Formula & Case & Functional & Remark & Result \\
\hline
clean MgO(100) surface & ordered monolayer of the phosphonic acid C8H19O3P (R-PO(OH)2 → RPO3H* + H*, R = octyl, H* on a surface anion), 3.79 molecules/nm², 1 per cell & rev-vdW-DF2 & - & number of gauche bonds in the tails 0 per cell; mean number of bonds to the surface 2 per molecule; mean bond length from the molecule's O to the surface's Mg 2.05 Å \\
fluorinated β-Ga2O3(010), with 11.6 F per nm² & ligand transfer F* + AlCl(CH3)2 → CH3* + AlFCl(CH3), which hands CH3 to a top Ga atom (originally bonded to 3 F and 2 O; already with 2 CH3 in place of as many F; already 2.8 Å from its original site), 1.37 nm² cell & r2SCAN+rVV10 & other bonds change too; the surface is metastable, as it has a lower form & zero-point correction to the reaction energy (from the separated reactants to the separated products) 0.03 eV \\